Simulation summary

Within transition-state theory on rev-vdW-DF2//r²SCAN+rVV10, the reaction O-H* + Mo(MeCp)(CO)2(NO) → O-Mo(CO)2(NO)* + MeCpH (Mo(MeCp)(CO)2(NO) = dicarbonyl(methylcyclopentadienyl)(nitrosyl)molybdenum) at a full inhibitor layer of bis(dimethylamino)dimethylsilane (bound by SiMe2(NMe2)2 + H* → SiC4H12N* + C2H7N; 2.1 per nm²) on amorphous SiO2 surface with an OH density of 4.1 nm⁻² (in-plane cell area 1.45 nm², pressure of the gas 10 Pa) (remark: not checked against measurements; from a constrained structure, not a true saddle; one patch of a glass that a learned potential made; the slab has a lower form; with estimated vibrations) is found to have a log10 of net reaction events per site per second at 150 °C, disregarding competing reactions of -17.3, a log10 of net reaction events per site per second at 250 °C, disregarding competing reactions of -14.2 and a log10 of net reaction events per site per second at 350 °C, disregarding competing reactions of -12.1.
Within optB88-vdW//r²SCAN+rVV10, the reaction [C6H6N]* + MoO2Cl2 → Cl* + [C6H6N]MoO2Cl at a full inhibitor layer of aniline (bound by aniline + NH2* → C6H6N* + NH3; 3.8 per nm²) on aminated monoclinic HfO2(001) surface with 3.8 NH2 and 3.8 OH groups per nm² (all in bridging sites) (1.06 nm² periodic slab model) (remark: not checked against measurements; an unconfirmed saddle; the slab has a lower form) is found to have an ETS − E(separated reactants) of 0.50 eV and a ΔE‡ (from the adsorbed state) of 1.14 eV.
The reaction CH3S* + H2O → MeSH + OH* at a full inhibitor layer of methanethiol (bound by MeSH → CH3S* + ½ H2; 8.1 per nm²) on bare tungsten(110) (in-plane cell area 1.48 nm², pressure of the gas 10 Pa) was studied in transition-state theory on rev-vdW-DF2//r²SCAN+rVV10 (remark: r2SCAN+rVV10 missed its lab check on layers' densities and losses; a higher saddle may lie on the way; other bonds change too), where its Arrhenius Ea of the reaction from the adsorbed state at 250 °C equals 1.36 eV, its decadic logarithm of the rate coefficient in s⁻¹ for reaction out of the adsorbed state at 250 °C equals -2.1, its log10 of the reverse rate constant in s⁻¹ at 250 °C equals 12.6 and its log10 of the reactive sticking coefficient at 250 °C equals -16.0.
Within rev-vdW-DF2//r²SCAN+rVV10, bis(N,N'-diisopropylacetamidinato)manganese adsorbed on a full inhibitor layer of aniline (bound by aniline → C6H6N* + ½ H2; 4.5 per nm²), less one molecule per cell, on clean (100)-oriented TiN surface (1.78 nm² periodic slab model) (remark: not checked against measurements) is found to have a molecular adsorption energy, E(surface + molecule) − E(surface) − E(molecule) of -0.79 eV.